Relaxed structures from a DFT study of O on S's site at the perfect screw dislocation in ZnS (F-43m)

They can include metastable forms and reference structures, such as a clean host or a free molecule. Learned potentials proposed many of the starting structures, and made any amorphous part.

The defect in the dipole's cell (OS287Zn288), relaxed in r2SCAN:
576
Lattice="20.1315 -18.6379 1.9058 19.5898 18.6379 -1.9058 0 0 15.2456" pbc="T T T"
Zn 13.945 9.66 -0.72
Zn 27.169 9.767 -0.718
S 13.951 11.981 -0.72
Zn 24.954 6.654 -0.584
S 18.36 8.9 -0.559
S 24.969 8.981 -0.579
S 22.767 5.849 -0.496
Zn 18.353 6.571 -0.518
Zn 20.551 9.703 -0.515
Zn 16.143 12.761 -0.511
S 20.553 12.032 -0.434
Zn 22.741 12.837 -0.449
S 16.128 15.079 -0.32
S 22.711 15.164 -0.244
Zn 18.298 15.888 -0.215
S 35.063 -0.494 0.139
S 1.907 -0.385 0.116
Zn 37.217 0.331 0.152
Zn 4.078 0.431 0.187
Zn 25.168 -2.688 0.303
Zn 11.926 -2.742 0.398
S 8.48 -0.344 0.393
S 4.034 2.753 0.43
S 29.704 -3.373 0.526
Zn 6.222 3.542 0.61
Zn 29.678 -5.719 0.747
Zn 32.745 3.427 0.666
S 6.224 5.87 0.662
S 32.705 5.765 0.798
Zn 8.432 6.619 0.882
Zn 10.632 9.735 0.929
S 30.515 2.674 1.031
Zn 9.794 -5.756 1.126
Zn 31.931 -2.497 1.142
S 10.656 2.683 1.066
S 12.848 5.784 1.119
Zn 28.266 6.652 1.098
Zn 10.642 0.357 1.155
S 15.054 8.881 1.2
S 28.277 8.977 1.161
S 7.588 -6.54 1.308
Zn 12.864 3.448 1.274
S 26.067 5.881 1.311
Zn 15.051 6.553 1.276
Zn 17.25 9.666 1.34
Zn 23.855 9.745 1.339
S 9.812 -3.425 1.354
Zn 30.57 0.4 1.388
Zn 26.048 3.559 1.412
S 19.466 5.807 1.398
Zn 21.654 6.613 1.407
S 21.664 8.942 1.388
S 17.252 11.992 1.398
S 23.861 12.075 1.439
S 17.281 2.675 1.462
S 23.874 2.745 1.539
Zn 19.468 3.478 1.528
Zn 19.438 12.795 1.481
Zn 5.301 -2.657 1.613
S 15.131 -0.463 1.579
Zn 17.314 0.346 1.68
S 19.413 15.12 1.675
Zn 21.59 15.933 1.687
O 32.029 -0.664 1.757
S 21.737 -0.393 1.793
S 28.411 -0.339 1.789
Zn 23.909 0.419 1.794
S 38.347 -0.431 2.026
Zn 33.749 0.142 2.046
Zn 0.795 0.386 2.041
S 19.664 -3.52 2.072
Zn 15.258 -2.768 2.08
Zn 21.849 -2.717 2.102
S 5.184 -0.352 2.077
S 26.305 -3.449 2.247
Zn 19.739 -15.168 2.306
S 17.514 -6.649 2.348
Zn 19.704 -5.848 2.292
S 13.086 -3.561 2.311
Zn 7.35 0.456 2.301
S 17.55 -15.977 2.353
S 19.736 -12.835 2.42
Zn 21.931 -12.034 2.434
S 21.937 -9.701 2.422
Zn 17.519 -8.98 2.445
S 24.133 -6.573 2.363
Zn 28.509 -2.678 2.351
Zn 35.979 3.383 2.377
Zn 15.325 -12.102 2.53
Zn 24.135 -8.907 2.49
Zn 26.337 -5.79 2.47
S 33.782 2.545 2.519
S 7.337 2.772 2.527
S 15.321 -9.769 2.578
Zn 13.107 -5.875 2.552
S 28.561 -9.683 2.676
S 30.76 -6.567 2.697
Zn 31.603 6.581 2.731
S 9.539 5.82 2.818
Zn 10.899 -8.913 2.871
Zn 9.54 3.486 2.925
Zn 29.342 3.533 2.929
S 11.734 8.922 2.866
S 10.902 -6.58 2.985
Zn 32.962 -5.812 3.044
S 29.381 5.854 2.968
Zn 11.744 6.588 2.994
S 32.956 -3.492 3.111
Zn 13.94 9.678 3.077
Zn 27.169 9.767 3.089
S 13.938 12.005 3.062
Zn 6.468 -5.772 3.243
S 11.813 -0.521 3.215
S 13.969 2.65 3.213
S 16.16 5.775 3.2
Zn 24.954 6.652 3.223
S 24.97 8.98 3.231
S 27.164 2.774 3.311
Zn 16.164 3.443 3.343
S 22.767 5.847 3.314
Zn 18.354 6.571 3.294
S 18.36 8.9 3.252
Zn 20.551 9.702 3.298
Zn 16.134 12.768 3.296
Zn 8.599 -2.614 3.41
Zn 13.987 0.309 3.434
S 20.581 2.709 3.449
Zn 22.763 3.52 3.434
S 20.553 12.031 3.378
Zn 22.742 12.836 3.363
S 6.429 -3.438 3.473
Zn 35.135 -2.775 3.501
S 16.122 15.089 3.488
S 18.438 -0.427 3.617
Zn 27.177 0.462 3.61
S 22.71 15.163 3.567
Zn 18.296 15.895 3.593
S 25.023 -0.371 3.714
Zn 20.617 0.382 3.67
S 35.02 -0.465 3.908
S 1.905 -0.387 3.927
Zn 37.196 0.336 3.935
S 16.37 -3.552 4.004
S 22.97 -3.486 4.035
Zn 18.549 -2.746 3.955
Zn 4.076 0.429 3.999
Zn 25.162 -2.694 4.111
S 20.863 -15.926 4.195
Zn 23.05 -15.122 4.245
S 20.815 -6.616 4.209
Zn 16.406 -5.876 4.249
Zn 23.009 -5.819 4.248
Zn 11.926 -2.742 4.209
S 8.48 -0.345 4.204
S 4.032 2.751 4.241
S 23.045 -12.792 4.342
Zn 18.61 -12.091 4.333
S 18.622 -9.753 4.347
Zn 20.818 -8.95 4.321
S 29.64 -3.435 4.347
S 16.413 -12.902 4.416
S 25.245 -9.673 4.412
S 14.215 -6.659 4.445
S 27.445 -6.565 4.409
Zn 6.22 3.538 4.421
Zn 25.242 -12.005 4.459
Zn 14.216 -8.986 4.496
Zn 32.743 3.435 4.461
S 6.221 5.865 4.473
Zn 27.451 -8.901 4.556
Zn 29.651 -5.775 4.565
S 32.702 5.777 4.606
S 12.004 -9.723 4.744
Zn 8.43 6.611 4.695
Zn 10.628 9.716 4.745
S 30.458 2.84 4.847
Zn 9.795 -5.756 4.936
S 10.657 2.683 4.877
S 12.848 5.784 4.928
Zn 28.266 6.652 4.896
Zn 31.842 -2.731 4.983
Zn 10.643 0.357 4.966
S 15.049 8.887 5
S 28.277 8.979 4.967
S 7.588 -6.54 5.118
Zn 12.865 3.448 5.085
S 26.068 5.88 5.118
Zn 15.05 6.557 5.083
Zn 17.246 9.669 5.149
Zn 23.857 9.744 5.15
S 9.812 -3.425 5.165
Zn 26.045 3.558 5.217
S 19.467 5.806 5.21
Zn 21.656 6.611 5.219
S 21.665 8.941 5.2
S 17.248 11.996 5.203
Zn 30.21 0.653 5.272
S 17.281 2.675 5.273
S 23.872 2.743 5.347
Zn 19.469 3.477 5.339
S 23.862 12.074 5.25
Zn 19.436 12.797 5.29
Zn 5.3 -2.658 5.424
S 15.131 -0.463 5.39
Zn 17.314 0.346 5.49
S 19.41 15.123 5.482
Zn 21.589 15.935 5.497
S 21.73 -0.396 5.599
S 28.21 -0.353 5.584
Zn 23.904 0.417 5.592
S 38.329 -0.423 5.821
Zn 0.784 0.386 5.846
S 19.661 -3.522 5.882
Zn 15.258 -2.768 5.891
Zn 21.845 -2.719 5.911
S 31.85 -0.625 5.893
S 5.183 -0.354 5.888
Zn 33.936 0.298 5.871
Zn 19.737 -15.169 6.111
Zn 19.703 -5.849 6.102
S 13.087 -3.56 6.121
S 26.284 -3.458 6.062
Zn 7.349 0.453 6.113
S 17.547 -15.974 6.158
S 19.733 -12.836 6.23
Zn 21.929 -12.037 6.244
S 21.932 -9.704 6.233
S 17.513 -6.648 6.158
S 24.124 -6.579 6.175
Zn 28.49 -2.684 6.178
Zn 15.323 -12.098 6.336
Zn 17.519 -8.979 6.254
Zn 24.131 -8.913 6.302
Zn 26.325 -5.797 6.286
S 33.825 2.633 6.325
S 7.336 2.769 6.338
S 15.321 -9.765 6.387
Zn 13.107 -5.874 6.362
S 28.555 -9.693 6.489
S 30.756 -6.589 6.515
Zn 31.608 6.593 6.543
S 9.538 5.815 6.63
Zn 10.899 -8.911 6.681
Zn 9.539 3.481 6.737
S 11.734 8.912 6.68
S 10.902 -6.579 6.796
Zn 29.306 3.608 6.786
S 29.372 5.909 6.797
Zn 11.742 6.579 6.807
Zn 32.975 -5.883 6.879
Zn 13.946 9.651 6.896
Zn 27.171 9.767 6.898
S 13.951 11.971 6.894
S 32.971 -3.578 6.962
S 11.814 -0.521 7.027
S 13.969 2.65 7.025
S 16.159 5.776 7.008
Zn 24.957 6.652 7.034
S 24.972 8.98 7.042
Zn 6.469 -5.772 7.053
S 27.149 2.791 7.132
S 22.77 5.846 7.125
Zn 18.354 6.571 7.104
S 18.359 8.901 7.06
Zn 20.551 9.703 7.108
Zn 16.138 12.765 7.109
Zn 8.6 -2.614 7.221
Zn 13.988 0.31 7.246
Zn 16.165 3.444 7.154
Zn 22.765 3.517 7.246
S 20.552 12.032 7.187
Zn 22.742 12.836 7.173
S 6.43 -3.438 7.284
Zn 35.131 -2.776 7.31
S 20.583 2.708 7.261
S 16.123 15.086 7.298
S 18.438 -0.427 7.428
S 22.71 15.164 7.377
Zn 18.297 15.894 7.406
S 24.975 -0.373 7.538
Zn 20.618 0.381 7.481
Zn 27.108 0.479 7.451
S 1.9 -0.385 7.732
S 16.37 -3.551 7.815
S 22.96 -3.489 7.848
Zn 18.549 -2.746 7.767
S 35.064 -0.463 7.751
Zn 37.231 0.341 7.764
Zn 4.073 0.429 7.808
Zn 25.15 -2.695 7.926
S 20.861 -15.926 8.002
S 20.812 -6.614 8.021
Zn 11.927 -2.742 8.02
S 8.48 -0.345 8.016
Zn 16.434 -15.206 8.093
Zn 23.048 -15.123 8.055
Zn 18.625 -12.075 8.144
Zn 20.822 -8.945 8.133
Zn 16.408 -5.874 8.06
Zn 23.006 -5.82 8.061
S 4.031 2.751 8.051
S 16.427 -12.868 8.227
S 23.044 -12.793 8.152
S 18.626 -9.741 8.158
S 25.244 -9.674 8.224
S 27.444 -6.565 8.221
S 29.643 -3.432 8.157
Zn 6.22 3.538 8.232
Zn 25.241 -12.006 8.27
Zn 14.219 -8.981 8.306
S 14.217 -6.655 8.257
Zn 32.746 3.448 8.281
S 6.221 5.865 8.284
Zn 27.45 -8.902 8.368
Zn 29.652 -5.773 8.377
S 32.704 5.786 8.419
Zn 8.429 6.61 8.506
S 12.007 -9.712 8.556
S 30.468 2.82 8.639
Zn 10.628 9.715 8.556
Zn 9.796 -5.755 8.747
S 10.656 2.681 8.689
S 12.847 5.78 8.742
Zn 28.257 6.675 8.73
Zn 31.85 -2.717 8.804
Zn 10.642 0.355 8.779
S 15.054 8.875 8.82
S 28.276 8.996 8.787
S 7.589 -6.539 8.929
Zn 12.864 3.445 8.897
S 26.065 5.889 8.937
Zn 15.051 6.548 8.897
S 9.813 -3.425 8.976
Zn 30.26 0.612 9.025
Zn 26.038 3.569 9.043
S 19.468 5.806 9.02
Zn 21.659 6.61 9.031
S 21.666 8.94 9.01
Zn 17.248 9.665 8.96
Zn 23.858 9.743 8.962
S 17.252 11.992 9.014
S 17.284 2.676 9.084
S 23.862 12.074 9.061
Zn 19.438 12.796 9.101
Zn 5.301 -2.658 9.235
S 15.134 -0.461 9.203
S 23.869 2.746 9.166
Zn 19.473 3.477 9.152
Zn 17.318 0.347 9.304
S 19.416 15.122 9.293
Zn 21.593 15.935 9.308
S 21.718 -0.396 9.418
S 28.224 -0.344 9.371
Zn 23.885 0.421 9.422
S 38.347 -0.425 9.646
S 19.658 -3.521 9.696
Zn 15.26 -2.766 9.703
Zn 21.843 -2.719 9.727
S 5.181 -0.353 9.698
Zn 33.926 0.286 9.696
Zn 0.798 0.389 9.662
S 31.844 -0.648 9.826
Zn 19.749 -15.163 9.925
Zn 19.703 -5.848 9.915
S 13.088 -3.558 9.933
S 26.285 -3.455 9.872
Zn 7.348 0.454 9.923
S 17.561 -15.966 9.97
S 19.739 -12.83 10.042
S 21.935 -9.701 10.045
S 17.513 -6.645 9.971
S 24.125 -6.577 9.987
Zn 28.49 -2.676 9.985
Zn 21.934 -12.033 10.057
Zn 17.521 -8.975 10.067
Zn 24.133 -8.91 10.114
Zn 26.327 -5.794 10.097
S 33.83 2.627 10.134
Zn 15.326 -12.089 10.151
S 15.322 -9.758 10.2
Zn 13.109 -5.872 10.174
S 7.335 2.77 10.15
S 28.555 -9.694 10.3
S 30.758 -6.59 10.324
S 9.537 5.817 10.442
Zn 31.608 6.594 10.359
Zn 10.902 -8.906 10.495
Zn 9.538 3.483 10.549
S 11.734 8.914 10.494
S 10.903 -6.574 10.609
Zn 29.321 3.59 10.589
S 29.377 5.896 10.608
Zn 11.742 6.581 10.619
Zn 32.979 -5.894 10.696
Zn 13.947 9.649 10.712
Zn 27.171 9.768 10.722
S 13.954 11.968 10.713
S 32.981 -3.592 10.781
S 11.814 -0.521 10.839
S 13.969 2.649 10.837
S 16.16 5.774 10.823
Zn 6.47 -5.774 10.865
S 27.158 2.79 10.943
S 22.77 5.847 10.941
Zn 18.354 6.571 10.915
Zn 24.958 6.653 10.856
S 18.36 8.9 10.873
S 24.971 8.981 10.858
Zn 20.551 9.702 10.918
Zn 16.142 12.757 10.92
Zn 8.6 -2.614 11.033
Zn 16.165 3.442 10.966
S 20.553 12.032 10.999
Zn 22.742 12.836 10.984
S 6.43 -3.439 11.095
Zn 35.136 -2.783 11.126
Zn 13.988 0.309 11.057
S 20.586 2.71 11.077
Zn 22.769 3.518 11.068
S 16.139 15.076 11.103
S 18.442 -0.424 11.245
S 22.711 15.164 11.189
Zn 18.306 15.894 11.217
S 24.988 -0.371 11.35
Zn 20.624 0.383 11.307
Zn 27.125 0.477 11.252
S 1.906 -0.384 11.549
S 16.371 -3.549 11.628
Zn 18.55 -2.744 11.581
S 35.07 -0.47 11.571
Zn 37.235 0.34 11.582
Zn 4.077 0.431 11.622
S 22.964 -3.487 11.66
Zn 25.156 -2.694 11.74
S 20.867 -15.923 11.816
S 20.815 -6.611 11.834
Zn 11.927 -2.742 11.833
S 8.48 -0.345 11.827
Zn 16.44 -15.207 11.903
Zn 23.054 -15.12 11.868
Zn 20.824 -8.943 11.945
Zn 16.409 -5.872 11.873
Zn 23.009 -5.817 11.873
S 4.033 2.753 11.865
S 16.43 -12.868 12.038
S 23.047 -12.79 11.965
Zn 18.628 -12.073 11.956
S 18.629 -9.74 11.97
S 25.246 -9.671 12.035
S 27.447 -6.562 12.03
S 29.65 -3.428 11.963
Zn 6.221 3.541 12.045
Zn 25.244 -12.003 12.082
Zn 14.219 -8.979 12.12
S 14.217 -6.654 12.069
Zn 32.755 3.44 12.093
S 6.222 5.869 12.097
Zn 27.453 -8.898 12.178
Zn 29.655 -5.766 12.184
S 32.708 5.78 12.23
Zn 8.431 6.616 12.318
S 12.007 -9.712 12.369
S 30.481 2.807 12.444
Zn 10.629 9.727 12.367
S 10.656 2.682 12.5
Zn 9.796 -5.755 12.561
Zn 31.862 -2.72 12.622
Zn 10.642 0.356 12.59
S 12.848 5.782 12.554
Zn 28.27 6.649 12.551
S 15.054 8.877 12.637
S 28.279 8.977 12.602
S 7.589 -6.538 12.745
Zn 12.864 3.447 12.708
Zn 15.051 6.55 12.711
S 9.813 -3.424 12.788
Zn 30.272 0.598 12.818
S 19.466 5.808 12.832
S 26.071 5.88 12.753
Zn 21.655 6.613 12.842
S 21.664 8.943 12.822
Zn 17.249 9.665 12.774
Zn 23.855 9.746 12.774
S 17.253 11.991 12.83
S 17.281 2.676 12.896
Zn 26.059 3.557 12.866
S 23.861 12.076 12.873
Zn 19.439 12.795 12.914
Zn 5.301 -2.658 13.046
S 15.132 -0.462 13.014
S 23.883 2.744 12.983
Zn 19.469 3.479 12.963
Zn 17.314 0.347 13.116
S 19.415 15.12 13.108
Zn 21.592 15.935 13.121
S 21.746 -0.39 13.238
S 28.236 -0.348 13.175
Zn 23.926 0.419 13.254
S 19.664 -3.517 13.508
Zn 15.259 -2.767 13.515
Zn 21.849 -2.714 13.54
S 5.184 -0.353 13.511
S 38.347 -0.427 13.464
Zn 33.931 0.273 13.516
Zn 0.796 0.39 13.477
Zn 19.751 -15.162 13.738
Zn 19.706 -5.845 13.727
S 13.087 -3.56 13.746
S 26.297 -3.451 13.683
S 31.841 -0.65 13.669
Zn 7.35 0.456 13.735
S 17.563 -15.967 13.782
S 17.515 -6.644 13.783
S 24.131 -6.573 13.798
Zn 28.507 -2.674 13.802
S 19.741 -12.83 13.854
Zn 21.936 -12.031 13.869
S 21.938 -9.699 13.857
Zn 17.522 -8.974 13.879
Zn 24.137 -8.906 13.926
Zn 26.334 -5.789 13.908
S 33.832 2.619 13.949
Zn 15.328 -12.091 13.963
S 15.324 -9.76 14.012
Zn 13.108 -5.874 13.987
S 7.337 2.772 13.962
S 28.557 -9.688 14.111
S 30.76 -6.579 14.135
Zn 31.61 6.582 14.171
Zn 10.9 -8.911 14.309
S 9.539 5.819 14.253
S 11.735 8.919 14.303
S 10.902 -6.579 14.421
Zn 9.539 3.485 14.36
Zn 29.364 3.533 14.429
S 29.39 5.852 14.428
Zn 11.743 6.586 14.43
Zn 32.98 -5.879 14.509
S 32.989 -3.581 14.595
S 11.813 -0.521 14.65
S 13.968 2.65 14.648
S 16.159 5.775 14.636
Zn 6.468 -5.771 14.678
Zn 8.599 -2.613 14.845
S 27.183 2.773 14.765
Zn 16.163 3.443 14.778
S 6.429 -3.437 14.908
Zn 35.149 -2.794 14.921
Zn 13.986 0.309 14.869
S 20.583 2.711 14.885
Zn 22.764 3.521 14.872
S 18.44 -0.426 15.053
Zn 20.62 0.383 15.11
Zn 27.225 0.459 15.113
S 25.055 -0.361 15.181
S 16.371 -3.551 15.439
Zn 18.55 -2.745 15.391
S 22.975 -3.481 15.471
S 20.865 -15.922 15.631
S 20.819 -6.609 15.645
Zn 16.438 -15.212 15.716
Zn 23.052 -15.118 15.681
Zn 16.407 -5.875 15.685
Zn 23.013 -5.813 15.683
S 16.43 -12.872 15.85
S 23.049 -12.788 15.777
Zn 18.627 -12.075 15.767
S 18.629 -9.74 15.781
S 25.254 -9.663 15.847
Zn 20.825 -8.942 15.756
S 27.469 -6.541 15.84
Zn 25.246 -11.996 15.894
Zn 14.218 -8.985 15.932
S 14.216 -6.659 15.881
Zn 27.461 -8.881 15.989
S 12.006 -9.723 16.181
